Calculated properties

compound, symmetry, case, method, remark, formation energy [eV per atom]
Ba2Y2Si2O, I4/mmm, -, DFT-r2SCAN, -, -1.44
HfCr₂N, No. 65, -, SevenNet-l3i5 (machine-learned potential), -, -0.42
CaWF₆, No. 225, -, DFT-r2SCAN, -, -3.05
PbSi₄C₇, No. 38, -, mBEEF, doubtful: it includes the strain energy of another functional's geometry, 1.17
Hf₃VS₈, No. 166, -, PET-OMat-S (machine-learned potential), doubtful: it includes the strain energy of another functional's geometry, -1.34
CaHfPb₂O₆, No. 216, -, r²SCAN+rVV10, -, -2.26
Ba₂SnBi₂, No. 36, -, DFT (LDA), doubtful: it includes the strain energy of another functional's geometry, -0.79
In₂AlNAs₂, No. 164, -, DFT-r2SCAN, -, 0.02
Ca₄Au₂S, No. 11, -, DFT-r2SCAN, -, -0.94
Y₂Pd₄In₃, No. 164, -, SevenNet-l3i5 (machine-learned potential), -, -0.72
IrPt2PdSi4, Pm, -, DFT-r2SCAN, -, -0.70
Sb₄SSe₃Te₂, No. 160, -, PET-OMAD-S+D3(BJ) (machine-learned potential), -, -0.21
Fe₃Cu, No. 221, -, BEEF-vdW, doubtful, 0.13
Ba₃Fe₂PbO₉, No. 164, -, DFT-r2SCAN, not the ground state, -2.09
WZrSTe₃, No. 156, -, DFT-HSE06, doubtful: it includes the strain energy of another functional's geometry, -0.48
TaNb₂Mn₃, No. 139, -, BEEF-vdW, -, -0.20
LiBiSi2O6, R3, -, DFT-HSE06, -, -2.09
InGaSTe, No. 46, -, DFT-PBEsol, -, -0.25
Li₃SbSe₄, No. 139, -, DFT-PBEsol, -, -0.67
TiCuB, No. 63, -, r²SCAN-L, -, -0.59
Fe₅Ga, No. 12, spins ferromagnetic, DFT-r2SCAN, -, -0.09
Mg₂MnWO₆, No. 14, spins ferromagnetic, GAM, -, -1.89
KInCl3, R3, -, r²SCAN+D3(BJ), doubtful: it includes the strain energy of another functional's geometry, -1.69
MgHg₂Be₂S₅, No. 119, -, PET-OMat-S (machine-learned potential), -, -0.67
InCoSb, F-43m, -, DFT-r2SCAN, -, 0.01
Ti₆Al₂O, No. 164, -, DFT (LDA), -, -0.97
PtSc₂SnO₆, No. 146, -, DFT-PBEsol, -, -2.12
LiSbO₂, No. 129, -, MACE-MPA-0+D3(BJ) (machine-learned potential), -, -1.70
CdHgZn₄Se₆, No. 156, -, DFT (LDA), doubtful: it includes the strain energy of another functional's geometry, -0.53
Nb₂MnPt₉, No. 123, -, DFT-HSE06, doubtful: it includes the strain energy of another functional's geometry, -0.76
Bi₂Sb₂Te₃, No. 166, -, optB88-vdW, doubtful: it includes the strain energy of another functional's geometry, -0.09
C₂P₂Te₃, No. 62, -, r²SCAN+rVV10, -, 0.89